Simulation summary

DFT-PBEsol predicts that titanium dioxide (TiO2) [P4_2/mnm, no. 136] (rutile-type structure, in tension along [100], other stresses relaxed) (remark: past the first instability in r2SCAN) has a true stress σ at a tensile strain of 17.5% of 26.3 GPa, a true stress σ at a tensile strain of 20% of 28.7 GPa, a true stress σ at a tensile strain of 22.5% of 30.6 GPa, a true stress σ at a tensile strain of 25% of 31.6 GPa, a true stress σ at a tensile strain of 27.5% of 32.3 GPa and a true stress σ at a tensile strain of 30% of 32.2 GPa. DFT-r2SCAN gives an ordered alloy with Cr on 1 of 16 Ru sites in Ru [P63/mmc] (neutral Ru15Cr cell of symmetry P-6m2, in tension along [0001], other stresses relaxed) a true stress σ at a tensile strain of 15% of 35.7 GPa. RPBE gives copper dialuminide (CuAl2) [I4/mcm, no. 140] (C16 structure, in tension along [110], other stresses relaxed) a true stress σ at a tensile strain of 1% of 1.44 GPa and a true stress σ at a tensile strain of 2.5% of 3.46 GPa. DFT-r2SCAN gives cadmium sulfide (CdS) [P6_3mc, no. 186] (wurtzite structure, in tension along [0001], other stresses relaxed) a true stress σ at a tensile strain of 1% of 0.64 GPa, a true stress σ at a tensile strain of 2.5% of 1.68 GPa, a true stress σ at a tensile strain of 5% of 3.50 GPa, a true stress σ at a tensile strain of 7.5% of 5.37 GPa, a true stress σ at a tensile strain of 10% of 7.22 GPa and a true stress σ at a tensile strain of 12.5% of 8.94 GPa. DFT-r2SCAN gives TiB2 [P6/mmm] (AlB2-type structure, in tension along [0001], other stresses relaxed) a true stress σ at a tensile strain of 15% of 47.9 GPa, a true stress σ at a tensile strain of 17.5% of 52.3 GPa, a true stress σ at a tensile strain of 20% of 55.7 GPa, a true stress σ at a tensile strain of 22.5% of 58.5 GPa and a true stress σ at a tensile strain of 25% of 60.7 GPa. DFT-r2SCAN gives trinickel aluminide (Ni3Al) [Pm-3m, no. 221] (L12 structure, in tension along [100], other stresses relaxed) (remark: past the first instability in PBEsol) a true stress σ at a tensile strain of 27.5% of 35.7 GPa, a true stress σ at a tensile strain of 30% of 36.2 GPa, a true stress σ at a tensile strain of 32.5% of 36.1 GPa and a true stress σ at a tensile strain of 35% of 35.4 GPa. RPBE gives an ordered alloy with vanadium at a site fraction x = 1/16 on the molybdenum sublattice of molybdenum (Mo) [Im-3m, no. 229] (neutral Mo15V cell of symmetry Pm-3m, in tension along [100], other stresses relaxed) a true stress σ at a tensile strain of 1% of 3.58 GPa, a true stress σ at a tensile strain of 2.5% of 8.48 GPa, a true stress σ at a tensile strain of 5% of 15.7 GPa, a true stress σ at a tensile strain of 7.5% of 21.7 GPa, a true stress σ at a tensile strain of 10% of 25.7 GPa and a true stress σ at a tensile strain of 11.2% of 26.8 GPa. DFT-PBEsol gives a periodically ordered alloy containing 1 S_Ge per 16 Ge lattice sites in germanium (Ge) [Fd-3m, no. 227] (neutral Ge15S cell of symmetry R3m, in tension along [111], other stresses relaxed) a true stress σ at a tensile strain of 1% of 0.99 GPa, a true stress σ at a tensile strain of 2.5% of 2.26 GPa, a true stress σ at a tensile strain of 5% of 4.29 GPa, a true stress σ at a tensile strain of 7.5% of 6.11 GPa, a true stress σ at a tensile strain of 10% of 7.68 GPa and a true stress σ at a tensile strain of 12.5% of 8.82 GPa. RPBE predicts that AlSb [F-43m] (in tension along [110], other stresses relaxed) has a true stress σ at a tensile strain of 1% of 0.71 GPa, a true stress σ at a tensile strain of 2.5% of 1.77 GPa, a true stress σ at a tensile strain of 5% of 3.35 GPa, a true stress σ at a tensile strain of 7.5% of 4.74 GPa, a true stress σ at a tensile strain of 10% of 5.93 GPa and a true stress σ at a tensile strain of 12.5% of 6.95 GPa. DFT-PBEsol predicts that Ni [Fm-3m] (in tension along [211], other stresses relaxed) (remark: past the first instability in PBEsol) has a true stress σ at a tensile strain of 10% of 20.9 GPa, a true stress σ at a tensile strain of 12.5% of 23.6 GPa, a true stress σ at a tensile strain of 15% of 25.3 GPa, a true stress σ at a tensile strain of 17.5% of 26.1 GPa, a true stress σ at a tensile strain of 20% of 26.2 GPa and a true stress σ at a tensile strain of 22.5% of 25.6 GPa. RPBE gives boron nitride (BN) [P6_3mc, no. 186] (wurtzite structure, in tension along [2-1-10], other stresses relaxed) a true stress σ at a tensile strain of 1% of 8.48 GPa, a true stress σ at a tensile strain of 2.5% of 20.2 GPa, a true stress σ at a tensile strain of 5% of 37.3 GPa, a true stress σ at a tensile strain of 7.5% of 51.4 GPa, a true stress σ at a tensile strain of 10% of 62.8 GPa and a true stress σ at a tensile strain of 12.5% of 71.7 GPa. RPBE predicts that tantalum disilicide (TaSi2) [P6_222, no. 180] (C40 structure, in tension along [2-1-10], other stresses relaxed) has a true stress σ at a tensile strain of 1% of 3.06 GPa, a true stress σ at a tensile strain of 2.5% of 7.22 GPa, a true stress σ at a tensile strain of 5% of 13.2 GPa, a true stress σ at a tensile strain of 7.5% of 18.0 GPa, a true stress σ at a tensile strain of 10% of 21.7 GPa and a true stress σ at a tensile strain of 12.5% of 24.3 GPa. DFT-PBEsol predicts that Ag3Sn [Pmmn] (D0a structure, axes b < c < a, in tension along [100], other stresses relaxed) has a true stress σ at a tensile strain of 1% of 0.73 GPa, a true stress σ at a tensile strain of 2.5% of 1.63 GPa, a true stress σ at a tensile strain of 5% of 2.66 GPa, a true stress σ at a tensile strain of 7.5% of 2.99 GPa, a true stress σ at a tensile strain of 8.8% of 3.11 GPa and a true stress σ at a tensile strain of 9.4% of 3.16 GPa. RPBE gives titanium disilicide (TiSi2) [P6_222, no. 180] (C40 structure, in tension along [2-1-10], other stresses relaxed) a true stress σ at a tensile strain of 1% of 2.82 GPa, a true stress σ at a tensile strain of 2.5% of 6.71 GPa, a true stress σ at a tensile strain of 5% of 12.3 GPa, a true stress σ at a tensile strain of 7.5% of 16.6 GPa, a true stress σ at a tensile strain of 10% of 19.9 GPa and a true stress σ at a tensile strain of 12.5% of 22.0 GPa. DFT-r2SCAN predicts that Nb [Im-3m] (in tension along [100], other stresses relaxed) (remark: past the first instability in r2SCAN) has a true stress σ at a tensile strain of 5% of 7.36 GPa. RPBE predicts that rhodium aluminide (RhAl) [Pm-3m, no. 221] (in tension along [100], other stresses relaxed) (remark: past the first instability in r2SCAN) has a true stress σ at a tensile strain of 27.5% of 24.8 GPa, a true stress σ at a tensile strain of 30% of 26.7 GPa, a true stress σ at a tensile strain of 32.5% of 28.4 GPa, a true stress σ at a tensile strain of 35% of 30.3 GPa, a true stress σ at a tensile strain of 37.5% of 32.1 GPa and a true stress σ at a tensile strain of 40% of 33.8 GPa.